compound	space group	functional	result
UCoH6	No. 166	DFT-r2SCAN	U 6d PDOS per atom integrated over occupied states 2.1; DOS-weighted average of E − EF over occupied U 6d states -5.24 eV; U 5f PDOS per atom integrated over occupied states 3.2; DOS-weighted average of E − EF over occupied U 5f states -0.51 eV; Co 3d PDOS per atom integrated over occupied states 7.9; DOS-weighted average of E − EF over occupied Co 3d states -3.03 eV
CoMnCrO4	No. 91	r2SCAN+U	K0 183 GPa
WTeBr9	P21/m	r2SCAN+U+rVV10	spacing between the uppermost valence band and the next one of like spin 0.08 eV
NbNiSe3	P21/m	r2SCAN+rVV10	single-crystal elastic constant C11 120 GPa; single-crystal elastic constant C12 39.1 GPa; single-crystal elastic constant C13 -0.4 GPa; single-crystal elastic constant C22 127 GPa; single-crystal elastic constant C23 13.8 GPa; single-crystal elastic constant C33 43.3 GPa
C10H8Cl2Cu2N2	No. 14	r2SCAN+rVV10	hydrostatic pressure coefficient of the energy gap 41.8 meV/GPa; computed volumetric deformation potential of the energy gap -0.78 eV; computed volume deformation potential of the minimum direct band gap -0.51 eV; B 18.7 GPa
PrAuBi2	No. 129	r2SCAN+rVV10	Re εr at 633 nm wavelength -5.4; optical dielectric constant (imaginary part, 633 nm) 28
Cu9ZnAl2	No. 123	DFT-r2SCAN	ωp 8.17 eV; rms band velocity at the Fermi level 10.3 ×10⁵ m/s; electrical resistivity times electron MFP 7.82 ×10⁻¹⁶ Ω m²; ħω_p,min 7.86 eV; maximum plasma energy ħω_p 8.32 eV; ρ × λ (best axis) 7.48 ×10⁻¹⁶ Ω m²
CsAc(CO3)2	No. 15	r2SCAN shifted to the HSE06 gap	principal refractive index at 589 nm (axis inclined 22° to c) 1.59; real part of the refractive index for E ∥ b at 589 nm 1.66; real part of the refractive index at 589 nm with the electric field 45° off the a axis 1.69
CoHf6Cl15	No. 229	r2SCAN with spin–orbit coupling	conduction band spin splitting parameter αc 0.00 eV Å
Zr6MnS2	No. 189	DFT-r2SCAN	Zr 4d PDOS per atom integrated over occupied states 3.2; DOS-weighted average of E − EF over occupied Zr 4d states -1.87 eV; Mn 3d PDOS per atom integrated over occupied states 5.8; DOS-weighted average of E − EF over occupied Mn 3d states -2.29 eV; S 3p PDOS per atom integrated over occupied states 4.5; DOS-weighted average of E − EF over occupied S 3p states -5.82 eV
Y3Zn4Al7	No. 12	DFT-r2SCAN	Re εr at 633 nm wavelength 2.1; optical dielectric constant (imaginary part, 633 nm) 29
CrNb2Te4	C2/m	DFT-r2SCAN	single-crystal elastic constant C11 112 GPa; single-crystal elastic constant C12 34.5 GPa; single-crystal elastic constant C13 25.2 GPa; single-crystal elastic constant C22 116 GPa; single-crystal elastic constant C23 43.7 GPa; single-crystal elastic constant C33 140 GPa
ZnBeTe2	No. 160	r2SCAN+rVV10 shifted to the HSE06 gap	no(589 nm) 2.84; nc(589 nm) 2.87
GaHfMoO6	No. 102	r2SCAN+U	spacing between the uppermost valence band and the next one of like spin 0.66 eV
BaIrV2O8	No. 147	DFT-r2SCAN	O 2p PDOS per atom integrated over occupied states 4.8; VBM-referenced center of mass of the occupied O 2p partial DOS -3.81 eV
MgHf4InC2	P-6m2	DFT-r2SCAN	dNN(Hf–C) 2.26 Å; dNN(Hf–In) 3.13 Å; dNN(Mg–Hf) 3.28 Å